Calculated properties

compound  symmetry  theory  atomic volume [Å^3/atom]
Y4NS3  Cmmm  r2SCAN  19.6